Calculated properties

At the DFT (r2SCAN) level, diffusion of Ga along the Σ9 (221)[1-10] symmetric tilt grain boundary of fcc Au (remark: this method missed its lab check) shows a total activation energy for diffusion along [1-10] of 0.51 eV, a total activation energy for diffusion along [11-4] of 0.76 eV, a change in diffusion activation energy from bulk to boundary (direction of lowest activation energy) of -0.12 eV and an activation energy of the triple product sδD_gb minus that of bulk diffusion (easiest direction) of -0.46 eV.